Simulation summary

BaY2S4 in Pnma, neutral barium monovacancy, Ba-rich growth conditions; r2SCAN+rVV10; Δμ_tot: 0.0 Bohr magnetons
α-ThSi2-type lanthanum disilicide, (001) surface plane, outermost layer Si, subsurface La; r2SCAN; out-of-plane displacement of outer silicon atoms (positive away from the slab centre): -0.04 Å